First-principles data

1. Ru(10-15) with adsorbed CH3CH(CH3)C(CH3)CH3: rev-vdW-DF2 (remark: this method missed its lab check) formation energy referenced to gas-phase CH4 and H2 2.62 eV